Calculations on Au₂NaAg₅ (No. 65) with PET-MAD-S 1.6 (machine-learned potential) yield a ΔE_f of -0.1 eV/atom.
With rSCAN, we obtain for Ag2Au (I4/mmm) (on the lattice of Pd2Au) a density of states within about 0.2 eV of the Fermi energy of 0.257 states/eV per atom and an average Fermi velocity of 12.55 10⁵ m/s.
Calculations on WNb (No. 11) with AM05 yield a density of states within about 0.2 eV of the Fermi energy of 0.646 states/eV per atom and an average Fermi velocity of 6.308 10⁵ m/s.
With DFT-PBEsol, we obtain for Ba5Sb4O15 (P-3m1) a bulk modulus B of 112 GPa.